crystal  symmetry  system  theory  remark  wavenumber of the lowest-lying optical phonon at the Brillouin zone centre (negative if imaginary) [cm⁻¹]
La2InFeO6  R-3, rhombohedral  -  SevenNet-0+D3(BJ) (machine-learned potential)  not the ground state  33.33
Ba2Bi2O7  Imma, orthorhombic  -  GGA-PBEsol  -  41.99
ordered Cd0.4Hg0.4Zn0.2Se  Cm, monoclinic  biaxially strained by +1.5% in the (001) plane, cell otherwise fixed  r²SCAN  -  22.27
In4N3As  P3m1  -3.6% uniaxial strain along [0001], other dimensions held  GGA-PBEsol  -  24.89